{"formula": "La2Cu4AlSn3", "sg": "P-4m2", "case": "neutral Al_{La} center, 30-site supercell, all Δμ = 0 relative to the elemental phases", "xc": "r²SCAN+SOC", "formation enthalpy [eV]": 4.02}
{"formula": "ScCuAg4", "sg": "R3m", "xc": "PET-MAD-S 1.6 (machine-learned potential)", "Debye temperature from elastic constants [K]": 253.5}
{"formula": "vesignieite BaH2Cu3V2O10", "sg": "C2/m", "xc": "DFT (PBEsol)", "remark": "not the ground state", "DOS within ~0.4 eV of EF [states/eV per atom]": 0.260, "DOS spin polarization near EF [%]": -44.43, "largest local magnetic moment (spin contribution) [Bohr magnetons]": 0.628}
{"formula": "Ba2UMnS4O2", "sg": "I4/mmm", "xc": "DFT (PBEsol)", "remark": "doubtful: the cell and its end members may not have kept one structure", "formation energy referenced to the Fm-3m phases of Ba2UMnO6 and Ba2UMnS6 [meV/atom]": -53.55}
{"formula": "Na2US3", "sg": "C2/m", "case": "(010) surface, 5.9 Å film", "xc": "HISS", "ionization energy [eV]": 5.73}
{"formula": "Zn2GeSiAs4", "sg": "I-42m", "case": "Al substituting for Si, 1 in 4", "xc": "r²SCAN+SOC", "substitution energy [eV]": -0.58}
{"formula": "Mg9Zr3Zn2Cu22", "sg": "P31m", "case": "pair arrangement: intermediate", "xc": "DFT (r2SCAN)", "DOS within ~0.4 eV of EF [states/eV per atom]": 0.388, "pair interaction energy (negative = attractive) [eV]": 0.043}
{"formula": "La2AgCu", "case": "(110) film, ca. 8 Å thick, outermost silver exchanged for magnesium", "xc": "optB88-vdW", "work function [eV]": 2.66}
{"formula": "CsH4MnO2F4", "sg": "C2/c", "case": "neutral V_{H} center (site 2 of 2), 24-site supercell", "xc": "hybrid DFT (HSE06)", "remark": "doubtful", "calculated largest Eg near the Fermi energy [eV]": 3.352}
{"formula": "YGa2", "sg": "P6/mmm", "xc": "SevenNet-0 (machine-learned potential)", "elastic stiffness constant C44 [GPa]": 17.36, "ν_VRH": 0.373, "longitudinal sound velocity vl (polycrystalline) [km/s]": 4.180, "transverse sound velocity vt of the polycrystalline aggregate [km/s]": 1.879, "Debye temperature from elastic constants [K]": 228.1}
{"formula": "CaPb2O2Cl2", "case": "neutral V_{Cl} center in a sheet, 35-site supercell", "xc": "r²SCAN+rVV10", "remark": "doubtful", "ionization energy [eV]": 3.90}
{"formula": "BaInVF6", "sg": "P3m1", "xc": "r²SCAN+D3(BJ)", "calculated largest Eg near the Fermi energy [eV]": 1.095, "calculated occupied-unoccupied gap [eV]": 1.095}
{"formula": "Mn2Rh2CoIrSi2", "sg": "P-4m2", "xc": "hybrid DFT (HSE06)", "magnetic moment per atom [μB/atom]": 1.26}
{"formula": "SrHSBr", "sg": "P6_3mc", "case": "(11-20) facet, slab thickness = 4.7 Å", "xc": "DFT (r2SCAN)", "calculated Eg [eV]": 4.38}
{"formula": "Pb2SnS3", "sg": "Imm2", "case": "(010) surface, 8.8 Å film", "xc": "DFT (r2SCAN)", "ionization energy [eV]": 3.78}
{"formula": "TaWMo2N4", "sg": "C2", "case": "neutral V_{N} center (next to 3 Mo, 1 Ta and 2 W), 24-site supercell, all Δμ = 0 relative to the elemental phases", "xc": "mBEEF", "remark": "doubtful: it includes the strain energy of another functional's geometry", "formation enthalpy [eV]": 0.70}